Calculated properties

Q: What does HSE06 on r2SCAN geometries give for an O vacancy (charge +1; the missing O was bonded to 2 In and 1 Zn; nearest metals In at 2.1 Å, Zn at 2.5 Å, In at 2.5 Å, Ga at 3.1 Å and Ga at 3.6 Å) in amorphous InGaZnO4 of low density (4.75 g/cm³) (remark: not checked against measurements; a learned potential made the glass; this form is never the stable one in HSE06)?
A: The standard deviation of the whole ESR pattern from In, Ga and H hyperfine splittings is 556.1 mT, the standard deviation of the whole ESR pattern from In, Ga and H hyperfine splittings (without the nucleus that adds most) is 25.4 mT and the participation ratio of the spin (as a share of a cell of about 170 atoms) is 0.022.

Q: What does LAK on r2SCAN geometries give for interstitial H (charge 0; as a hydroxyl; nearest metals Ga at 2.1 Å, Ga at 2.5 Å, Ga at 2.6 Å, Ga at 3.0 Å and Ga at 3.0 Å) in amorphous Ga2O3 (remark: not checked against measurements; a learned potential made the glass; it may ionize in a larger cell; this form is never the stable one in HSE06)?
A: The standard deviation of the whole ESR pattern from In, Ga and H hyperfine splittings is 104.8 mT, the standard deviation of the whole ESR pattern from In, Ga and H hyperfine splittings (without the nucleus that adds most) is 8.6 mT and the participation ratio of the spin (as a share of a cell of about 180 atoms) is 0.031.

Q: What does LAK on r2SCAN geometries give for an O vacancy (charge +1; the missing O was bonded to 1 In, 1 Ga and 2 Zn; nearest metals In at 1.8 Å, Zn at 2.4 Å, Zn at 2.4 Å, Ga at 2.7 Å and Zn at 3.4 Å) in amorphous InGaZnO_x (In/Ga/Zn molar ratio 1/1/2) (remark: not checked against measurements; a learned potential made the glass; this form is never the stable one in HSE06)?
A: The standard deviation of the whole ESR pattern from In, Ga and H hyperfine splittings is 483.5 mT, the standard deviation of the whole ESR pattern from In, Ga and H hyperfine splittings (without the nucleus that adds most) is 3.0 mT and the participation ratio of the spin (as a share of a cell of about 160 atoms) is 0.035.

Q: What does LAK on r2SCAN geometries give for interstitial H (charge 0; with a neutral H atom or a hole on O) in amorphous In-Ga-Zn oxide (In:Ga:Zn = 3:1:2) (remark: not checked against measurements; a learned potential made the glass; such forms are almost never the stable ones; most sites ionize in HSE06)?
A: The standard deviation of the whole ESR pattern from In, Ga and H hyperfine splittings (mean over 9 sites) is 21.1 mT, the standard deviation of the whole ESR pattern from In, Ga and H hyperfine splittings (lowest of 9 sites) is 13.6 mT, the standard deviation of the whole ESR pattern from In, Ga and H hyperfine splittings (highest of 9 sites) is 30.7 mT and the scatter (1σ) of the standard deviation of the whole ESR pattern from In, Ga and H hyperfine splittings (over 9 sites) is 6.2 mT.

Q: What does LAK on r2SCAN geometries give for an O vacancy (charge +1; the missing O was bonded to 3 Ga; nearest metals Ga at 1.7 Å, Ga at 1.7 Å, Ga at 1.9 Å, Ga at 3.2 Å and Zn at 3.3 Å) in Ga-Zn-O in the amorphous phase (Ga:Zn at. ratio 5:1) (remark: not checked against measurements; a learned potential made the glass; this form is never the stable one in HSE06)?
A: The standard deviation of the whole ESR pattern from In, Ga and H hyperfine splittings is 73.9 mT, the standard deviation of the whole ESR pattern from In, Ga and H hyperfine splittings (without the nucleus that adds most) is 24.0 mT and the participation ratio of the spin (as a share of a cell of about 170 atoms) is 0.043.

Q: What does r2SCAN meta-GGA give for an O vacancy (charge +1; the missing O was bonded to 1 In, 2 Ga and 1 Zn; nearest metals Ga at 1.8 Å, In at 2.3 Å, Zn at 2.7 Å, Ga at 2.8 Å and Zn at 3.2 Å) in amorphous InGaZnO_x (In/Ga/Zn molar ratio 1/4/1) (remark: not checked against measurements; a learned potential made the glass; this form is never the stable one in HSE06)?
A: The standard deviation of the whole ESR pattern from In, Ga and H hyperfine splittings is 126.2 mT, the standard deviation of the whole ESR pattern from In, Ga and H hyperfine splittings (without the nucleus that adds most) is 73.5 mT and the participation ratio of the spin (as a share of a cell of about 170 atoms) is 0.042.

Q: What does HSE06 on r2SCAN geometries give for an O vacancy (charge +1; the missing O was bonded to 2 In and 2 Zn; nearest metals In at 1.8 Å, Zn at 2.3 Å, Zn at 2.6 Å, In at 2.6 Å and Zn at 3.3 Å) in In-Zn-O in the amorphous phase (In:Zn at. ratio 2:1) (remark: not checked against measurements; a learned potential made the glass; it may ionize in a larger cell; this form is never the stable one in HSE06)?
A: The standard deviation of the whole ESR pattern from In, Ga and H hyperfine splittings is 463.8 mT, the standard deviation of the whole ESR pattern from In, Ga and H hyperfine splittings (without the nucleus that adds most) is 13.4 mT and the participation ratio of the spin (as a share of a cell of about 170 atoms) is 0.035.

Task: estimate the LAK on r2SCAN geometries result for an O vacancy (charge +1; the missing O was bonded to 2 Ga and 1 Zn; nearest metals Ga at 1.8 Å, Ga at 1.9 Å, Zn at 2.7 Å, Ga at 3.5 Å and Zn at 3.6 Å) in amorphous InGaZnO_x (In/Ga/Zn molar ratio 1/3/2) (remark: not checked against measurements; a learned potential made the glass; this form is never the stable one in HSE06).
Answer: standard deviation of the whole ESR pattern from In, Ga and H hyperfine splittings 50.0 mT, standard deviation of the whole ESR pattern from In, Ga and H hyperfine splittings (without the nucleus that adds most) 32.8 mT and participation ratio of the spin (as a share of a cell of about 170 atoms) 0.051

Q: What does LAK on r2SCAN geometries give for an O vacancy (charge +1; the missing O was bonded to 3 Ga; nearest metals Ga at 1.8 Å, Ga at 2.2 Å, Ga at 2.4 Å, Ga at 3.4 Å and Ga at 3.5 Å) in amorphous In-Ga oxide (In:Ga = 1:5) (remark: not checked against measurements; a learned potential made the glass; this form is never the stable one in HSE06)?
A: The standard deviation of the whole ESR pattern from In, Ga and H hyperfine splittings is 52.1 mT, the standard deviation of the whole ESR pattern from In, Ga and H hyperfine splittings (without the nucleus that adds most) is 26.7 mT and the participation ratio of the spin (as a share of a cell of about 180 atoms) is 0.043.